Calculated properties

formula  symmetry  case  method  remark  result
hexagonal lanthana  -  substitutional chromium on the lanthanum site (Cr_La), spin state with total moment 3 μB for defect charge 0 and 4 μB for defect charge -1  DD-r2SCAN + one-dimensional multiphonon theory with HSE06 coupling  one vibration describes it poorly; the host also self-traps holes; from an extrapolated curve; other routes probably dominate; such values missed their lab check badly, and real capture can be far faster  direct NMP hole capture cross section, 300 K, charge state -1 2.8e-24 cm²
thermal ALD of Ru on Ru(10-11) from Ru(EtCp)2, then H2  -  doses: 10 Pa for 2 s then 100 Pa for 10 s, with 5 s purges  a mean-field microkinetic model on r2SCAN+rVV10//rev-vdW-DF2 (worse than guessing on published processes)  this model missed its lab check; the model has no sink for the precursor's carbon, so any that stays limits growth; no growth of Ru; that may be false, as this functional puts deposition too far uphill  net Ru gain per ALD cycle at a substrate temperature of 100 °C 0.00 atoms/nm²; net Ru gain per ALD cycle at a substrate temperature of 200 °C 0.00 atoms/nm²
OH-terminated amorphous SiO2 (4.1 OH nm⁻²)  -  reaction O-H* + O-BF2* → (O)2BF* + HF (later ligand exchange; following O-H* + BF3 → O-BF2* + HF; the grafted B is bonded to one O and one OH of the surface), 1.45 nm² surface cell  r2SCAN+rVV10  one patch of a glass that a learned potential made  post-reaction HOMO level of the slab relative to E_vac (any gaseous by-product removed) -8.13 eV; post-reaction slab LUMO (vs. vacuum, any volatile product removed) -1.77 eV; outward dipole moment change Δμ per cell after the reaction step, relative to the surface before it, excluding any gas-phase product 0.68 e Å
splitting of surface-bound SiH2Cl2 into surface-bound SiH2Cl and one chlorine adatom on the Si termination of C54-TiSi2(111) precovered with CH3CH(CH3)O at an areal density of 4.4 nm⁻²  -  1.36 nm² surface supercell  r2SCAN+rVV10//rev-vdW-DF2  the same calculation in rev-vdW-DF2 missed its lab check on clean surfaces' barriers; the layer has a lower arrangement that the search missed; the surface itself rearranges; counts from the reactant's rearranged layer; the top may be too high, as its layer is in a higher form than the reactant's; the search may have missed a lower arrangement of the layer; getting through the layer probably has a higher barrier  ETS − E(gas-phase reactant) 1.02 eV
Zn_6/hydroxylated α-Al2O3(0001) with 15.3 μ-OH per nm²  -  most stable structure located, not reacted with the substrate  r2SCAN+rVV10  this method missed its lab check  −E_form per atom of the adsorbed cluster, relative to isolated adatoms (positive = stable) 0.35 eV; energy cost of splitting off one atom as an isolated adatom 0.45 eV; E_form per atom (vs. bulk metal) 1.07 eV; cluster binding energy per atom with respect to atoms in vacuum (> 0 if bound) 0.62 eV; reaction energy for dissociation into adsorbed fragments of 4 and 2 atoms 0.78 eV; reaction energy for dissociation into adsorbed fragments of 3 and 3 atoms 1.14 eV
rhombohedral BTO  R3m  substitutional scandium on the barium site (Sc_Ba)  HSE06 hybrid DFT  a further charge may be stable; this method missed its lab check  max. stable charge state q 1 e; lowest stable charge state 0.00 e
Cl/Si0.5Ge0.5(100)-(2×1) at a coverage of 1 Cl per dimer atom  -  one impact of a neutral 25 eV Kr atom, normal incidence, impact parameter 0.53 Å to Cl (2.0 Å above the top) and 1.22 Å to Ge (at the top), slab at 0 K, at the instant of peak force on the projectile  RPBE on r2SCAN geometries  not checked against measurements; one trajectory, not a mean  P.E. w.r.t. the resting slab and a non-interacting projectile 9.44 eV
reactant complex of the gas-phase ligand exchange MoO2F2 + Al(N(CH3)2)3 → MoO2(N(CH3)2)F + Al(N(CH3)2)2F  -  singlet spin state  PBE0-D3(BJ)//ωB97X-D3(BJ)  not checked against measurements  ΔH_298 with respect to the isolated reactants -156.7 kJ/mol
bare Cu(110)  -  ordered monolayer of the thiol C10H5F17S (R-SH → RS* + ½ H2, R = 1H,1H,2H,2H-perfluorodecyl), 3.72 molecules per nm², 2 per cell  rev-vdW-DF2  this kind of calculation missed its lab check; without the metal adatoms that real thiolates bind  coating thickness t (highest atom of the surface before coating to highest atom of the monolayer, H ignored) 14.4 Å
the gas-phase dissociative electron attachment e⁻ + Cr(CO)5(CNMe) → Cr(CO)5 + CNMe⁻ (as loosely held pieces)  -  CNMe: methyl isocyanide  B2GP-PLYP-D3(BJ)//ωB97X-D3(BJ)  not checked against measurements  thermodynamic threshold (T = 0 K) 2.46 eV
clean AlN(10-10)  -  ordered monolayer of the thiol C11H24OS (R-SH → RS* + H*, R = 11-hydroxyundecyl, H* on a surface anion), Γ = 4.32 molecules nm⁻², 2/cell  BEEF-vdW on rev-vdW-DF2 geometries  not checked against measurements  ΔE_rxn per molecule (vs uncoated surface + gas, negative if favourable) -3.49 eV
corundum-type gallium(III) oxide  -  substitutional sulfur on the oxygen site (S_O), zero net charge  r2SCAN meta-GGA  -  on-site IFC of S (softest axis) 11.1 eV/Å²; intermediate principal value of the onsite force-constant tensor Φii of the sulfur atom 22.6 eV/Å²; S self-force constant along the stiffest principal axis 30.0 eV/Å²
titanium silicon carbide  P6_3/mmc  vacancy-mediated migration of indium, Si-site substitutional–vacancy pair, vacancy also on the Si site  r2SCAN meta-GGA  -  indium Bader net charge in the minimum-energy state -0.63 e; m_In, lowest-energy state 0 μB; relaxation volume Ω_rel of the lowest-energy state 8.2 Å³; shortest In-Ti distance in the lowest-energy state 2.77 Å; shortest In-Si distance in the lowest-energy state 3.04 Å
ferroelectric orthorhombic hafnia  -  substitutional fluorine on the oxygen site complexed with substitutional fluorine on the oxygen site (F_O–F_O), charge -1, spin 1/2, on the O site with 3 Hf at a mean 2.10 Å and the O site with 4 Hf at a mean 2.18 Å, about C1 symmetry, nucleus: Hf with 6 O at 2.07 to 2.42 Å, with the most spin  PBEsol on HSE06 geometries  hardly checked against measurements for such a metal; this charge is never the stable one; the electron may be partly the host's own; the orbital term is left out, and may be large; the isotropic part lacks core polarization  Hf-177 isotropic HFCC 4.20 MHz; axial part (A∥ − A_iso)/2 of the ¹⁷⁷Hf hyperfine tensor 4.52 MHz
amorphous In-Ga mixed oxide with a molar In-to-Ga ratio of 1:2  -  In atom (bonded to 5 O and 1 H; to 5 O without the defect; 1.86 Å from the defect) at interstitial H (charge -1; as H on metal; nearest metals In at 1.8 Å, In at 1.9 Å, Ga at 2.6 Å, Ga at 3.0 Å and Ga at 3.1 Å)  LAK on r2SCAN geometries  such values missed their lab check, which had only other elements; a learned potential made the glass; usually not the lowest form at this charge; includes a lasting rearrangement of the glass  ¹¹⁵In quadrupole coupling C_Q (eQV_zz/h) 224 MHz
Pca21-phase HfO2 doped with 12.5% Y and 6.25% Ti (cation-site basis) and containing 3.12% compensating O vacancies (O-site basis)  -  no applied stress, one quasirandom Hf26Y4Ti2O62 supercell, single-domain homogeneous reversal, Pbcm-mediated, O crossing from one side of the cation planes to the other  DFT (PBEsol)  the same calculation in r2SCAN+rVV10 missed its lab check; the polar phase is strongly distorted; real films switch at far lower fields  intrinsic coercive field from the maximum slope of the switching path, forward 16.8 MV/cm; Ec,int from the path's maximum slope, backward direction 25.3 MV/cm
gaseous ZrF3Cl  -  name: chlorotrifluorozirconium  G0W0@ωB97X-D3(BJ)//ωB97X-D3(BJ)  not checked against measurements  binding energy of occupied level 1 counted down from the HOMO, degenerate levels counted once 12.7 eV; binding energy of occupied level 2 counted down from the HOMO, degenerate levels counted once 13.6 eV; binding energy of occupied level 3 counted down from the HOMO, degenerate levels counted once 15.4 eV; binding energy of occupied level 4 counted down from the HOMO, degenerate levels counted once 16.2 eV; binding energy of occupied level 5 counted down from the HOMO, degenerate levels counted once 16.6 eV; binding energy of occupied level 6 counted down from the HOMO, degenerate levels counted once 25.0 eV
gaseous WF5(NiPr2)  -  name: (diisopropylamido)pentafluorotungsten  ωB97X-D3(BJ)  -  shortest central atom–ligand distance d(W–F) 1.854 Å; longest W–F distance from the central atom to a ligand 1.884 Å; d(W–N) 1.910 Å; smallest angle between two W–F bonds at the same W atom 86 deg; widest F–W–F angle 176 deg; F-W-N bond angle (min.) 90 deg
interstitial O in amorphous InGaZnO4  -  mean over sites  HSE06 (relaxed in HSE06)  a learned potential made the glass; not checked against measurements; it may sooner change its charge at some sites; a lower hop is often missed  lowest single-hop barrier (charge -2, the spare oxide ion moves on) 0.94 eV
the reaction Rh(CH2CHCH2)(CO)2* → Rh(CH2CHCH2)(CO)* + CO* on Al/Rh-terminated RhAl(110) precovered with 2.0 CH3CH(CH2)CH3 per nm²  -  1.01 nm² cell  optB88-vdW//rev-vdW-DF2  the same calculation in rev-vdW-DF2 missed its lab check on clean surfaces' barriers; the layer rearranges into a higher form than its reference, and a lower one may exist  transition-state energy relative to the adsorbed reactant 0.26 eV; ETS − E(gas-phase reactant) -2.83 eV; coverage-induced shift of the transition-state energy from its clean-surface value, both relative to the gas phase -0.20 eV
excess chlorine atom in a-Ta50Si20N30  -  in one cell, at the most stable site, with nearby atoms Ta 2.54, Ta 2.60, N 2.72, Ta 2.77, Ta 2.87, N 2.88, Ta 2.88, N 2.92 Å away  r2SCAN meta-GGA  a most stable site has a host atom moved to another place, and a lower one may have been missed; a learned potential made the glass  partial charge on chlorine from Bader analysis -0.76 e; approx. partial volume V_Cl 10.2 Å³; max. displacement u_max of the host atoms (reached by Si) 3.04 Å
gas-phase reaction LaCp2(NCO) → LaCp2 + NCO  -  -  a collision-limit estimate on CCSD(T)//PBE0-D3(BJ)  not checked against measurements; a large T1 diagnostic  log10(k∞,max/s⁻¹) at 200 °C -38.8; log10(k∞,max/s⁻¹) at 300 °C -28.7; log10(k∞,max/s⁻¹) at 400 °C -21.7
cubic boron arsenide  F-43m  substitutional tellurium on the arsenic site (Te_As), growth conditions chosen to minimise the dopant's formation energy, chemical potentials of 0 eV (Te) and 0 eV (As) referenced to the elements  r2SCAN with HSE06 band edges + a hydrogenic model with r2SCAN's band mass  not checked against measurements  formation energy E_f of the defect with charge 0 for a Fermi level at the top of the valence band 3.15 eV
PSG with a 1:8 P:Si atomic ratio (modeled as Si32P4O74)  -  reaction P=O + HCl → P(Cl)-OH of one molecule with one P=O bond, at one 1.45 Å bond picked as typical, with the attacked P bonded to O at 1.45, O at 1.55, O at 1.55 and O at 1.59 Å, and the double bond's O to 1 P, with the molecule beside it, before it reacts  r2SCAN+rVV10  the glass is a bond-switching model  Bader charge on P at the site of attack 3.79 e; double-bond O Bader charge -1.47 e; atoms-in-molecules (AIM) net charge of the molecule's chlorine -0.50 e; AIM charge on the hydrogen atom being transferred 0.46 e